Computed values

Compound & System & Functional & Mean length of its O-Si bonds to the surface before the kick [Å] & pre-kick Bader charge of the kicked O [e] & pre-recoil average Bader net charge of the silicon atoms bonded to it [e] \\
\hline
α-quartz SiO2(10-10) with 7.6 vicinal silanols per nm² & recoil ejection of O from the surface, O knocked outward at 0° to the surface normal, starting 1.12 Å below the highest atom, 2 O-Si bonds to the substrate, 1.31 nm² supercell at 0 K & r²SCAN & 1.61 & -1.62 & 3.23 \\